Simulation summary

[DFT-r2SCAN] ReCd₈Zn₇Si₁₆P₃₂ (space group C2): maximum magnetic moment on an individual atom = 0.30 μ_B, magnetisation μ0M = 0.00 T, magnetic energy difference ΔE = E_other − EFM (lowest-energy other order) = -4 meV per magnetic atom
[DFT-r2SCAN] Mn₃Fe₃Ga₂ (space group P4̄m2): V/N = 13.1 Å^3/atom
[r2SCAN+U] Gd₂TiO₅ (space group Pnma): Gibbs free energy of OH adsorption = 1.58 eV, free energy change from *OH to *O = 2.40 eV
[DFT-r2SCAN] (112̄1) Zr₆NiBi₂ surface (space group P6̄2m), no spin: specific surface energy = 1.52 J/m2
[r2SCAN+rVV10, against HSE06's band edges] As₄S₃ (space group Pnma), Zn in an interstitial position (Znᵢ) (remark: relaxed again to a volume 9% larger than its try's): donor level below the CBM = 1.32 eV, acceptor level position above Ev = 2.30 eV, deepest defect level measured from the nearest band edge = 1.32 eV
[r2SCAN+rVV10] RbHoCdSe₃ (space group Cmcm), neutral Cd vacancy (V_Cd) (remark: 4f moments left out): change in total cell magnetization due to one vacancy = 0.00 μ_B
[a search for hops corrected in HSE06 (with a learned potential, which alone relaxed some or all structures)] K₂Ga₄O₇ (space group P3̄1m): HSE06-calculated migration energy Em of Cu_i along the easiest route = 0.351 eV
[DFT-PBEsol] Ba₃Pd₂Zn₃ (space group Cmcm): formation energy from the elements = -0.40 eV/atom
[r2SCAN+rVV10] (0001) hexagonal perovskite Ba₅Nb₄O₁₅ surface, atoms: as cut: E_vac − E_VBM (semilocal DFT) = 4.17 eV, semi-local DFT electron affinity (EA) = 0.98 eV
[DFT-r2SCAN] Fe2TiAl (space group Fm-3m), (110) surface, slab: large: energy of fluorine adsorption with the regularized-restored SCAN (r²SCAN) functional = -1.871 eV
[DFT-r2SCAN] fcc Zr: bulk modulus B = 89 GPa [expt.: Zr (hexagonal, P63/mmc): bulk modulus = 91 GPa]
[DFT-r2SCAN] VCr₂C (space group Cmcm): theoretical band gap = 0.00 eV